Simulation summary

Crystal  System  Functional  Remark  Result
methylated amorphous SiO2 (a model of SiOCH), with 2.8 Si-CH3 and 1.4 OH per nm²  CF3C2H4SH adsorbed, 1.45 nm² cell  transition-state theory on rev-vdW-DF2//r²SCAN+rVV10  not checked against measurements; one patch of a glass that a learned potential made; the slab may have a lower form  Arrhenius activation energy of molecular desorption (250 °C) 0.54 eV; log10 of the rate constant of molecular desorption in s⁻¹ (150 °C) 10.9; log10 of the rate constant of molecular desorption in s⁻¹ (250 °C) 12.1; log10 of the rate constant of molecular desorption in s⁻¹ (350 °C) 13.0
a-Si₃N₄ slab terminated by NH₂ (4.3 nm⁻²) and NH (4.3 nm⁻²)  H2O adsorbed on a full inhibitor layer of methanesulfonic acid (bound by MeSO3H + NH2* → CH3SO3* + NH3; 3.4 per nm²), lateral cell area: 1.16 nm²  transition-state theory on ωB97M-V//r²SCAN+rVV10  r2SCAN+rVV10 missed its lab check on layers' densities and losses; one patch of a glass that a learned potential made; the slab has a lower form  Arrhenius activation energy of molecular desorption (250 °C) 0.49 eV; log10 of the rate constant of molecular desorption in s⁻¹ (150 °C) 9.7; log10 of the rate constant of molecular desorption in s⁻¹ (250 °C) 10.8; log10 of the rate constant of molecular desorption in s⁻¹ (350 °C) 11.6; log10 of the rate constant of molecular desorption in s⁻¹ (450 °C) 12.1
amorphous Al₂O₃ with 7.2 OH per 100 Å² of surface  N,N-dimethylaniline adsorbed, lateral cell area: 1.11 nm²  transition-state theory on optB88-vdW//r²SCAN+rVV10  not checked against measurements; one patch of a glass that a learned potential made; the slab has a lower form  Arrhenius activation energy of molecular desorption (250 °C) 1.40 eV; log10 of the rate constant of molecular desorption in s⁻¹ (150 °C) 2.7; log10 of the rate constant of molecular desorption in s⁻¹ (250 °C) 5.9; log10 of the rate constant of molecular desorption in s⁻¹ (350 °C) 8.0; log10 of the rate constant of molecular desorption in s⁻¹ (450 °C) 9.5
amorphous HfO₂ with 6.7 OH per 100 Å² of surface  tetrakis(dimethylamido)hafnium adsorbed on a full inhibitor layer of trimethoxy(phenyl)silane (bound by SiPh(OMe)3 + H* → SiC8H11O2* + CH4O; 2.5 per nm²), less one molecule per cell,, lateral cell area: 1.19 nm²  transition-state theory on HSE06-D3(BJ)//r²SCAN+rVV10  not checked against measurements; one patch of a glass that a learned potential made; the reference layer relaxed to a lower form; with estimated vibrations  Arrhenius activation energy of molecular desorption (250 °C) 0.94 eV; log10 of the rate constant of molecular desorption in s⁻¹ (150 °C) 7.9; log10 of the rate constant of molecular desorption in s⁻¹ (250 °C) 10.1; log10 of the rate constant of molecular desorption in s⁻¹ (350 °C) 11.5
bare W(110)  bis(ethylbenzene)molybdenum adsorbed on a full inhibitor layer of aniline (bound by aniline → C6H6N* + ½ H2; 2.0 per nm²), 1.48 nm² cell  transition-state theory on optB88-vdW//r²SCAN+rVV10  not checked against measurements; a structure isn't fully relaxed; with estimated vibrations  Arrhenius activation energy of molecular desorption (250 °C) 1.19 eV; log10 of the rate constant of molecular desorption in s⁻¹ (150 °C) 4.3; log10 of the rate constant of molecular desorption in s⁻¹ (250 °C) 7.0; log10 of the rate constant of molecular desorption in s⁻¹ (350 °C) 8.8
bare Pt(111)  tetrakis(dimethylamido)hafnium adsorbed on a full inhibitor layer of (dimethylamino)trimethylsilane (bound by SiMe3(NMe2) → SiC5H14N* + ½ H2; 1.8 per nm²), 1.67 nm² cell  transition-state theory on optB88-vdW//r²SCAN+rVV10  not checked against measurements; with estimated vibrations  Arrhenius activation energy of molecular desorption (250 °C) 0.84 eV; log10 of the rate constant of molecular desorption in s⁻¹ (150 °C) 9.1; log10 of the rate constant of molecular desorption in s⁻¹ (250 °C) 11.1; log10 of the rate constant of molecular desorption in s⁻¹ (350 °C) 12.3
TiN (100), bare  MoO2Br2 adsorbed on a full inhibitor layer of acetic acid (bound by AcOH → C2H3O2* + ½ H2; 5.6 per nm²), lateral cell area: 1.78 nm²  transition-state theory on optB88-vdW//r²SCAN+rVV10  not checked against measurements; the adsorbed precursor is ionized, so this holds only at about one per cell; with estimated vibrations  Arrhenius activation energy of molecular desorption (400 °C) 0.70 eV; log10 of the rate constant of molecular desorption in s⁻¹ (250 °C) 10.2; log10 of the rate constant of molecular desorption in s⁻¹ (400 °C) 11.7; log10 of the rate constant of molecular desorption in s⁻¹ (550 °C) 12.7
clean ruthenium (0001) surface  triethylaluminium adsorbed on a full inhibitor layer of (dimethylamino)trimethylsilane (bound by SiMe3(NMe2) → SiC5H14N* + ½ H2; 1.9 per nm²), lateral cell area: 1.57 nm²  transition-state theory on rev-vdW-DF2//r²SCAN+rVV10  not checked against measurements; the inhibitors move aside, over an unknown barrier; with estimated vibrations  Arrhenius activation energy of molecular desorption (250 °C) 0.77 eV; log10 of the rate constant of molecular desorption in s⁻¹ (150 °C) 10.7; log10 of the rate constant of molecular desorption in s⁻¹ (250 °C) 12.5
amorphous TiO₂ with 4.1 OH per 100 Å² of surface  Mo(CO)6 adsorbed, lateral cell area: 1.46 nm²  transition-state theory on ωB97M-V//r²SCAN+rVV10  not checked against measurements; one patch of a glass that a learned potential made  Arrhenius activation energy of molecular desorption (250 °C) 0.63 eV; log10 of the rate constant of molecular desorption in s⁻¹ (150 °C) 9.3; log10 of the rate constant of molecular desorption in s⁻¹ (250 °C) 10.8; log10 of the rate constant of molecular desorption in s⁻¹ (350 °C) 11.7; log10 of the rate constant of molecular desorption in s⁻¹ (450 °C) 12.4
clean cobalt (0001) surface  tetrakis(dimethylamido)zirconium adsorbed, lateral cell area: 0.84 nm²  transition-state theory on rev-vdW-DF2//r²SCAN+rVV10  this method missed its lab check on desorption; crowded by its periodic images  Arrhenius activation energy of molecular desorption (250 °C) 2.29 eV; log10 of the rate constant of molecular desorption in s⁻¹ (150 °C) -4.3; log10 of the rate constant of molecular desorption in s⁻¹ (250 °C) 1.0; log10 of the rate constant of molecular desorption in s⁻¹ (350 °C) 4.5; log10 of the rate constant of molecular desorption in s⁻¹ (450 °C) 7.0